DFT results

At the r2SCAN level, wurtzite AlN with Ga on 8.33% of the cation sites and Gd on 8.33% of the cation sites (stress-free, one quasi-random Al40Ga4Gd4N48 cell, single domain) (remark: not checked against measurements) shows a piezoelectric coefficient e33 of 1.43 C/m², a piezoelectric coefficient e31 of -0.54 C/m², a piezoelectric coefficient e15 of -0.36 C/m² and a substrate-clamped piezoelectric coefficient (e31,f) of -1.01 C/m². At the r2SCAN level, wurtzite AlN with Mg on 16.7% of the cation sites and Zr on 16.7% of the cation sites ((0001) film at -2% biaxial strain, one quasi-random Al32Mg8Zr8N48 cell, single domain) (remark: not checked against measurements) shows a piezoelectric coefficient e33 of 1.74 C/m², a piezoelectric coefficient e31 of -0.73 C/m², a piezoelectric coefficient e15 of -0.46 C/m² and a substrate-clamped piezoelectric coefficient (e31,f) of -1.47 C/m². At the r2SCAN+rVV10 level, polar Pca2₁ Hf0.5Zr0.5O2 with cation-site fractions of 12.5% In and 12.5% Ta (zero stress, single Hf12Zr12In4Ta4O64 SQS, single domain, axis 1 ∥ long axis, axis 3 ∥ P (fluorite reference)) (remark: not checked against measurements) shows a piezoelectric coefficient e33 of -1.69 C/m², a piezoelectric coefficient e31 of -2.32 C/m², a piezoelectric coefficient e32 of -1.70 C/m², a piezoelectric coefficient e15 of -0.34 C/m² and a piezoelectric coefficient e24 of 0.63 C/m². According to PBEsol, polar orthorhombic (Pca21) Hf0.5Zr0.5O2 with Ce on 6.25% of the cation sites ((111) film at -1% biaxial strain, one quasi-random Hf15Zr15Ce2O64 cell, single domain, axis 1 the long one and 3 along the polarization as counted from fluorite) (remark: not checked against measurements) has a piezoelectric coefficient e33 of -1.62 C/m², a piezoelectric coefficient e31 of -1.27 C/m², a piezoelectric coefficient e32 of -1.57 C/m², a piezoelectric coefficient e15 of -0.14 C/m² and a piezoelectric coefficient e24 of 0.75 C/m². According to HSE06, Sc-doped wurtzite AlN with Sc on 12.5% of cation sites (no applied stress, one SQS realization with cell contents Al42Sc6N48, uniformly poled (one domain)) has a piezoelectric coefficient e33 of 1.86 C/m², a piezoelectric coefficient e31 of -0.66 C/m², a piezoelectric coefficient e15 of -0.30 C/m² and a substrate-clamped piezoelectric coefficient (e31,f) of -1.41 C/m². According to r2SCAN, (Li, P)-codoped w-AlN with Li on 4.17% and P on 4.17% of cation sites (no applied stress, one SQS realization with cell contents Al44Li2P2N48, uniformly poled (one domain)) (remark: not checked against measurements) has a piezoelectric coefficient e33 of 1.46 C/m², a piezoelectric coefficient e31 of -0.57 C/m², a piezoelectric coefficient e15 of -0.29 C/m² and a substrate-clamped piezoelectric coefficient (e31,f) of -0.98 C/m². At the r2SCAN level, iron-doped ZrO2 in the polar Pca2_1 phase, Fe on 12.5% of cation sites with compensating V_O on 3.12% of O sites (zero stress, single Zr28Fe4O62 SQS, single domain, axis 1 ∥ long axis, axis 3 ∥ P (fluorite reference)) (remark: not checked against measurements; the polar phase is strongly distorted) shows a piezoelectric coefficient e33 of -1.37 C/m², a piezoelectric coefficient e31 of -1.54 C/m², a piezoelectric coefficient e32 of -1.87 C/m², a piezoelectric coefficient e15 of -0.15 C/m² and a piezoelectric coefficient e24 of 0.68 C/m². At the r2SCAN+rVV10 level, the noncentrosymmetric orthorhombic Pca2₁ polymorph of ZrO2 ((011) film, +2% biaxial strain, single domain, axis 1 = long axis, axis 3 ∥ P (fluorite reference)) (remark: not checked against measurements) shows a piezoelectric coefficient e33 of -1.86 C/m², a piezoelectric coefficient e31 of -2.90 C/m², a piezoelectric coefficient e32 of -2.34 C/m², a piezoelectric coefficient e15 of -0.52 C/m² and a piezoelectric coefficient e24 of 0.66 C/m². According to PBEsol, polar orthorhombic Hf0.5Zr0.5O2 whose cation sites are 3.12% Y and 3.12% Ga, with 1.56% of the O sites vacant to compensate (zero stress, single Hf15Zr15YGaO63 SQS, single domain, axis 1 ∥ long axis, axis 3 ∥ P (fluorite reference)) (remark: not checked against measurements) has a piezoelectric coefficient e33 of -1.19 C/m², a piezoelectric coefficient e31 of -1.22 C/m², a piezoelectric coefficient e32 of -1.37 C/m², a piezoelectric coefficient e15 of -0.16 C/m² and a piezoelectric coefficient e24 of 0.76 C/m². At the r2SCAN+rVV10 level, (Zn, Zr)-codoped w-GaN with Zn on 8.33% and Zr on 8.33% of cation sites ((0001) film, 0% epitaxial strain, one Ga40Zn4Zr4N48 SQS supercell, single-domain state) (remark: not checked against measurements) shows a piezoelectric coefficient e33 of 1.20 C/m², a piezoelectric coefficient e31 of -0.51 C/m², a piezoelectric coefficient e15 of -0.31 C/m² and a substrate-clamped piezoelectric coefficient (e31,f) of -0.90 C/m². According to r2SCAN+rVV10, Sc-doped wurtzite AlN with Sc on 33.3% of cation sites ((0001) film, +2% epitaxial strain, one Al32Sc16N48 SQS supercell, single-domain state) (remark: not checked against measurements) has a piezoelectric coefficient e33 of 3.29 C/m², a piezoelectric coefficient e31 of -0.73 C/m², a piezoelectric coefficient e15 of -0.12 C/m² and a substrate-clamped piezoelectric coefficient (e31,f) of -3.39 C/m². According to PBEsol, scandium-doped ZrO2 in the polar Pca2_1 phase, Sc on 6.25% of cation sites with compensating V_O on 1.56% of O sites (ε_biax = +1%, (111) film, one Zr30Sc2O63 SQS, monodomain, axes: 1 long, 3 along P (P = 0 in fluorite)) (remark: not checked against measurements) has a piezoelectric coefficient e33 of -1.19 C/m², a piezoelectric coefficient e31 of -1.59 C/m², a piezoelectric coefficient e32 of -1.69 C/m², a piezoelectric coefficient e15 of -0.26 C/m² and a piezoelectric coefficient e24 of 0.79 C/m². According to HSE06, erbium-doped Hf0.5Zr0.5O2 in the polar Pca2_1 phase, Er on 18.8% of cation sites with compensating V_O on 4.69% of O sites (zero stress, single Hf13Zr13Er6O61 SQS, single domain, axis 1 ∥ long axis, axis 3 ∥ P (fluorite reference)) (remark: not checked against measurements; the polar phase is strongly distorted; a more distorted form of the stress-free polar phase is lower; functionals disagree widely) has a piezoelectric coefficient e33 of -0.49 C/m². According to HSE06, the polar Pca2₁ phase of ZrO2 with 18.8 cat.% Sn (zero stress, single Zr26Sn6O64 SQS, single domain, axis 1 ∥ long axis, axis 3 ∥ P (fluorite reference)) (remark: not checked against measurements) has a piezoelectric coefficient e33 of -2.52 C/m², a piezoelectric coefficient e31 of -4.31 C/m², a piezoelectric coefficient e32 of -2.42 C/m², a piezoelectric coefficient e15 of -0.70 C/m² and a piezoelectric coefficient e24 of 0.36 C/m². According to r2SCAN+rVV10, wurtzite AlN with Zn on 4.17% of the cation sites and O on 4.17% of the anion sites (no applied stress, one SQS realization with cell contents Al46Zn2N46O2, uniformly poled (one domain)) (remark: not checked against measurements) has a piezoelectric coefficient e33 of 1.49 C/m², a piezoelectric coefficient e31 of -0.57 C/m², a piezoelectric coefficient e15 of -0.32 C/m² and a substrate-clamped piezoelectric coefficient (e31,f) of -0.99 C/m². According to r2SCAN, polar orthorhombic (Pca21) ZrO2 with Al on 6.25% of the cation sites, Si on 3.12% of the cation sites and compensating vacancies on 1.56% of the O sites (stress-free, one quasi-random Zr29Al2SiO63 cell, single domain, axis 1 the long one and 3 along the polarization as counted from fluorite) (remark: not checked against measurements; the polar phase is strongly distorted) has a piezoelectric coefficient e33 of -1.21 C/m², a piezoelectric coefficient e31 of -1.11 C/m², a piezoelectric coefficient e32 of -1.56 C/m², a piezoelectric coefficient e15 of -0.25 C/m² and a piezoelectric coefficient e24 of 0.95 C/m².